According to r2SCAN+rVV10, a (001) superlattice of perovskite BaTiO3 and BaSnO3 (3 and 1 cation planes in turn, stress-free, space group Amm2) (remark: not checked against measurements) has an effective coordination number of Ti of 4.9, a largest displacement of Ti from its ideal site of 0.20 Å, a mean bond length of Sn of 2.050 Å, a shortest bond of Sn of 2.031 Å, an effective coordination number of Sn of 6 and a largest displacement of Sn from its ideal site of 0.04 Å.